Computed values

* Ni4CuAl3 (P4/mmm), neutral Cu vacancy, 32-atom cell: DFT-HSE06 density of states within about 0.4 eV of the Fermi level 0.321 states/eV per atom
* 4Ha-niobium diselenide, Zn incorporated on the Nb sublattice (site 2 of 3), 1 in every 12 substituted: DFT-r2SCAN density of states within about 0.4 eV of the Fermi level 0.718 states/eV per atom
* TiNb3CN3 (Pm-3m), neutral N vacancy, 32-atom cell: DFT-r2SCAN density of states within about 0.4 eV of the Fermi level 0.428 states/eV per atom
* Ga2PdPtTi2 (P-6m2), Hg incorporated on the Ga sublattice (next to 3 Pd, 2 Pt and 6 Ti), dopant: Hg, 25%: HISS density of states within about 0.4 eV of the Fermi level 0.414 states/eV per atom
* Pb2Ti6O (P-3m1), Mn incorporated on the Pb sublattice, 1 in every 6 substituted: TM density of states within about 0.4 eV of the Fermi level 1.030 states/eV per atom, spin polarisation near the Fermi level 5.29 %, net spin moment of the cell 3.186 μB, largest spin moment on one atom 3.146 μB
* Cu3AsS4 (P-43m), Ge incorporated on the As sublattice, 1 in every 4 substituted: DFT-r2SCAN density of states within about 0.4 eV of the Fermi level 0.383 states/eV per atom
* Mo3TaSe7Te (Cm), neutral Se monovacancy (site 3 of 7), simulation box of 24 atoms: r²SCAN+rVV10 density of states within about 0.4 eV of the Fermi level 0.232 states/eV per atom
* RhIrTi4 (P4/mmm): HSE12s density of states within about 0.4 eV of the Fermi level 0.359 states/eV per atom